SevenNet-0 (machine-learned potential) gives Ag$_2$ScZn (P4mm) a VRH shear modulus G of 15.25 GPa, an E$_{VRH}$ of 43.18 GPa, a stiffness matrix element C11 of 93.81 GPa, a stiffness matrix element C12 of 81.77 GPa, a stiffness matrix element C13 of 79.69 GPa and a stiffness matrix element C33 of 100.6 GPa. SevenNet-l3i5 (machine-learned potential) predicts that Co4FeRu3 (Im-3m) (remark: doubtful: the cell is unstable against strain in DFT) has a VRH shear modulus G of 55.90 GPa, an E$_{VRH}$ of 156.8 GPa, a stiffness matrix element C11 of 274.9 GPa, a stiffness matrix element C12 of 265.1 GPa, a stiffness matrix element C44 of 163.3 GPa and a Poisson's ratio from the Hill-averaged bulk and shear moduli of 0.403. SevenNet-l3i5 (machine-learned potential) gives CN$_3$Nb$_3$Ti (Pm-3m) a VRH shear modulus G of 105.2 GPa, an E$_{VRH}$ of 282.6 GPa, a stiffness matrix element C11 of 527.6 GPa, a stiffness matrix element C12 of 185.3 GPa, a stiffness matrix element C44 of 75.16 GPa and a Poisson's ratio from the Hill-averaged bulk and shear moduli of 0.343. PET-MAD-S 1.6 (machine-learned potential) predicts that MgTiZnGa (Pmmm) has a VRH shear modulus G of 55.37 GPa, an E$_{VRH}$ of 136.2 GPa, a Poisson's ratio from the Hill-averaged bulk and shear moduli of 0.230, a longitudinal wave speed c$_L$ in a polycrystal of 5.435 km s⁻¹, a speed of sound (shear waves, polycrystal) of 3.217 km s⁻¹ and a Θ$_D$ (elastic) of 420.3 K. PBEsol predicts that double perovskite Ba$_2$O$_6$SbY (Fm-3m) has a VRH shear modulus G of 83.33 GPa, an E$_{VRH}$ of 209.3 GPa, a stiffness matrix element C11 of 285.5 GPa, a stiffness matrix element C12 of 71.82 GPa and a stiffness matrix element C44 of 70.51 GPa. SevenNet-l3i5+D3(BJ) (machine-learned potential) predicts that Cs$_2$O$_6$OsSr (Fm-3m) has a VRH shear modulus G of 31.63 GPa, an E$_{VRH}$ of 82.54 GPa, a stiffness matrix element C11 of 120.5 GPa, a stiffness matrix element C12 of 45.30 GPa, a stiffness matrix element C44 of 28.17 GPa and a Poisson's ratio from the Hill-averaged bulk and shear moduli of 0.304. PET-MAD-S 1.6 (machine-learned potential) gives K2HfH6 (P-62m) a VRH shear modulus G of 27.77 GPa, an E$_{VRH}$ of 67.88 GPa, a stiffness matrix element C11 of 73.48 GPa, a stiffness matrix element C12 of 25.07 GPa, a stiffness matrix element C13 of 12.88 GPa and a stiffness matrix element C33 of 122.5 GPa. PET-OMat-S+D3(BJ) (machine-learned potential) gives AsBaCs (P4/nmm) a VRH shear modulus G of 6.28 GPa, an E$_{VRH}$ of 16.77 GPa, a stiffness matrix element C11 of 24.73 GPa, a stiffness matrix element C12 of 18.23 GPa, a stiffness matrix element C13 of 8.79 GPa and a stiffness matrix element C33 of 31.17 GPa. PET-OMAD-S (machine-learned potential) gives monoclinic C$_5$V$_6$ (C2/m) a VRH shear modulus G of 160.2 GPa, an E$_{VRH}$ of 394.3 GPa, a Poisson's ratio from the Hill-averaged bulk and shear moduli of 0.231, a longitudinal wave speed c$_L$ in a polycrystal of 8.859 km s⁻¹, a speed of sound (shear waves, polycrystal) of 5.243 km s⁻¹ and a Θ$_D$ (elastic) of 817.2 K. PET-OMat-S (machine-learned potential) predicts that NiPt3Co4 (C222) has a VRH shear modulus G of 83.54 GPa, an E$_{VRH}$ of 210.6 GPa, a Poisson's ratio from the Hill-averaged bulk and shear moduli of 0.260, a longitudinal wave speed c$_L$ in a polycrystal of 4.256 km s⁻¹, a speed of sound (shear waves, polycrystal) of 2.423 km s⁻¹ and a Θ$_D$ (elastic) of 342.5 K. PBEsol gives Ag$_4$SSe$_7$Si$_2$Zn$_2$ (P1) a VRH shear modulus G of 18.69 GPa, an E$_{VRH}$ of 50.82 GPa, a maximum zone-centre vibrational frequency of the computational cell of 463.2 cm-1, a formation energy referenced to the Pc phases of Ag$_2$ZnSiS$_4$ and Ag$_2$ZnSiSe$_4$ of -0.062 meV/atom, a Poisson's ratio from the Hill-averaged bulk and shear moduli of 0.359 and a longitudinal wave speed c$_L$ in a polycrystal of 3.966 km s⁻¹. PBEsol predicts that MgHgSnPbP4 (I-4) has a VRH shear modulus G of 25.38 GPa, an E$_{VRH}$ of 66.58 GPa, a stiffness matrix element C11 of 79.29 GPa, a stiffness matrix element C12 of 49.05 GPa, a stiffness matrix element C13 of 48.11 GPa and a stiffness matrix element C33 of 81.55 GPa. PET-MAD-S 1.6 (machine-learned potential) gives CaO$_8$TiV$_2$ (I-4m2) a VRH shear modulus G of 48.24 GPa, an E$_{VRH}$ of 129.8 GPa, a stiffness matrix element C11 of 243.3 GPa, a stiffness matrix element C12 of 61.24 GPa, a stiffness matrix element C13 of 85.77 GPa and a stiffness matrix element C33 of 334.2 GPa. PET-OMat-S (machine-learned potential) gives Cs2MgPbTe4 (I-42m) a VRH shear modulus G of 4.93 GPa, an E$_{VRH}$ of 13.11 GPa, a stiffness matrix element C11 of 21.70 GPa, a stiffness matrix element C12 of 8.67 GPa, a stiffness matrix element C13 of 5.26 GPa and a stiffness matrix element C33 of 35.70 GPa. PET-OMat-S (machine-learned potential) predicts that AuIn$_2$Pd (Fm-3m) has a VRH shear modulus G of 10.21 GPa, an E$_{VRH}$ of 29.64 GPa, a stiffness matrix element C11 of 119.9 GPa, a stiffness matrix element C12 of 93.59 GPa, a stiffness matrix element C44 of 8.61 GPa and a Poisson's ratio from the Hill-averaged bulk and shear moduli of 0.452. PET-OMat-S (machine-learned potential) gives Al$_3$CoIr$_2$ (P4/mmm) a VRH shear modulus G of 117.0 GPa, an E$_{VRH}$ of 295.8 GPa, a stiffness matrix element C11 of 349.1 GPa, a stiffness matrix element C12 of 137.9 GPa, a stiffness matrix element C13 of 140.7 GPa and a stiffness matrix element C33 of 343.9 GPa. MACE-MPA-0+D3(BJ) (machine-learned potential) gives Br$_2$Cl$_2$InO$_4$Sc$_3$ (Fmm2) a VRH shear modulus G of 25.16 GPa, an E$_{VRH}$ of 60.07 GPa, a maximum zone-centre vibrational frequency of the computational cell of 608.0 cm-1, a formation energy referenced to the Pmm2 phases of Sc$_2$O$_2$ClBr and In$_2$O$_2$ClBr of 16.10 meV/atom and a Poisson's ratio from the Hill-averaged bulk and shear moduli of 0.194. PBEsol gives Al$_2$NP (Pmn2$_1$) a VRH shear modulus G of 51.33 GPa, an E$_{VRH}$ of 134.7 GPa, a Poisson's ratio from the Hill-averaged bulk and shear moduli of 0.312, a Vickers hardness H$_V$ from an empirical formula of 7.751 GPa, a longitudinal wave speed c$_L$ in a polycrystal of 8.157 km s⁻¹ and a speed of sound (shear waves, polycrystal) of 4.267 km s⁻¹. PET-OMat-S (machine-learned potential) predicts that CuNi$_2$Zn (C2/m) has a VRH shear modulus G of 62.66 GPa, an E$_{VRH}$ of 166.6 GPa, a Poisson's ratio from the Hill-averaged bulk and shear moduli of 0.329, a longitudinal wave speed c$_L$ in a polycrystal of 5.285 km s⁻¹, a speed of sound (shear waves, polycrystal) of 2.667 km s⁻¹ and a Θ$_D$ (elastic) of 393.2 K. PBEsol predicts that Na$_8$SSe$_3$ (Pm-3m) has a VRH shear modulus G of 16.08 GPa, an E$_{VRH}$ of 40.21 GPa, a maximum zone-centre vibrational frequency of the computational cell of 234.6 cm-1, a formation energy referenced to the Fm-3m phases of Na$_2$Se and Na$_2$S of 2.957 meV/atom, a Poisson's ratio from the Hill-averaged bulk and shear moduli of 0.250 and a longitudinal wave speed c$_L$ in a polycrystal of 4.388 km s⁻¹. MACE-MPA-0 (machine-learned potential) gives NScSnTi (P6$_3$mc) a VRH shear modulus G of 72.87 GPa, an E$_{VRH}$ of 178.3 GPa, a stiffness matrix element C11 of 204.4 GPa, a stiffness matrix element C12 of 67.20 GPa, a stiffness matrix element C13 of 52.66 GPa and a stiffness matrix element C33 of 214.3 GPa. PET-OMat-S (machine-learned potential) predicts that GaHfIr$_2$ (I4/mmm) has a VRH shear modulus G of 80.04 GPa, an E$_{VRH}$ of 213.4 GPa, a stiffness matrix element C11 of 272.7 GPa, a stiffness matrix element C12 of 192.8 GPa, a stiffness matrix element C13 of 170.8 GPa and a stiffness matrix element C33 of 304.3 GPa. PET-OMat-S (machine-learned potential) predicts that Ag2InBS4 (I-4) has a VRH shear modulus G of 20.83 GPa, an E$_{VRH}$ of 56.56 GPa, a stiffness matrix element C11 of 89.00 GPa, a stiffness matrix element C12 of 55.33 GPa, a stiffness matrix element C13 of 56.03 GPa and a stiffness matrix element C33 of 82.61 GPa. PBEsol gives LuO$_4$Sr (Cm) a VRH shear modulus G of 25.64 GPa, an E$_{VRH}$ of 70.31 GPa, a Poisson's ratio from the Hill-averaged bulk and shear moduli of 0.371, a longitudinal wave speed c$_L$ in a polycrystal of 4.390 km s⁻¹, a speed of sound (shear waves, polycrystal) of 1.988 km s⁻¹ and a Θ$_D$ (elastic) of 277.4 K. PET-OMat-S+D3(BJ) (machine-learned potential) gives Sc$_2$O$_2$S (scandium oxysulphide) (P-3m1) a VRH shear modulus G of 74.85 GPa, an E$_{VRH}$ of 191.0 GPa, a stiffness matrix element C11 of 235.8 GPa, a stiffness matrix element C12 of 102.4 GPa, a stiffness matrix element C13 of 94.53 GPa and a stiffness matrix element C33 of 225.7 GPa. MACE-MPA-0 (machine-learned potential) predicts that AlInN$_4$Sc$_2$ (Pm) has a VRH shear modulus G of 48.27 GPa, an E$_{VRH}$ of 128.6 GPa, a Poisson's ratio from the Hill-averaged bulk and shear moduli of 0.332, a longitudinal wave speed c$_L$ in a polycrystal of 6.623 km s⁻¹, a speed of sound (shear waves, polycrystal) of 3.320 km s⁻¹ and a Θ$_D$ (elastic) of 464.0 K. PET-OMAD-S (machine-learned potential) gives SrAlPd2Ga (I-4m2) a VRH shear modulus G of 21.53 GPa, an E$_{VRH}$ of 59.15 GPa, a stiffness matrix element C11 of 99.94 GPa, a stiffness matrix element C12 of 59.22 GPa, a stiffness matrix element C13 of 68.82 GPa and a stiffness matrix element C33 of 113.5 GPa. MACE-MPA-0 (machine-learned potential) gives TiMoSb (I4mm) a VRH shear modulus G of 66.09 GPa, an E$_{VRH}$ of 172.4 GPa, a stiffness matrix element C11 of 219.2 GPa, a stiffness matrix element C12 of 131.4 GPa, a stiffness matrix element C13 of 98.03 GPa and a stiffness matrix element C33 of 229.1 GPa. r2SCAN gives GeHfRu$_2$ (P4/mmm) a VRH shear modulus G of 103.5 GPa, an E$_{VRH}$ of 270.0 GPa, a stiffness matrix element C11 of 341.3 GPa, a stiffness matrix element C12 of 176.7 GPa, a stiffness matrix element C13 of 167.7 GPa and a stiffness matrix element C33 of 358.0 GPa. PBEsol+D3(BJ) predicts that GaAl3AsSb3 (P3m1) has a VRH shear modulus G of 28.53 GPa, an E$_{VRH}$ of 73.85 GPa, a stiffness matrix element C11 of 99.67 GPa, a stiffness matrix element C12 of 43.63 GPa, a stiffness matrix element C13 of 31.75 GPa and a stiffness matrix element C33 of 125.5 GPa. MACE-MPA-0 (machine-learned potential) gives AgZn$_4$Zr (F-43m) a VRH shear modulus G of 9.28 GPa, an E$_{VRH}$ of 26.80 GPa, a stiffness matrix element C11 of 85.63 GPa, a stiffness matrix element C12 of 77.67 GPa, a stiffness matrix element C44 of 16.17 GPa and a Poisson's ratio from the Hill-averaged bulk and shear moduli of 0.444. PBEsol predicts that InLuO$_8$P$_2$ (I-4m2) has a VRH shear modulus G of 67.12 GPa, an E$_{VRH}$ of 175.6 GPa, a maximum zone-centre vibrational frequency of the computational cell of 1042 cm-1, a formation energy referenced to the I41/amd phases of LuPO$_4$ and InPO$_4$ of 0.417 meV/atom, a Poisson's ratio from the Hill-averaged bulk and shear moduli of 0.308 and a longitudinal wave speed c$_L$ in a polycrystal of 6.409 km s⁻¹.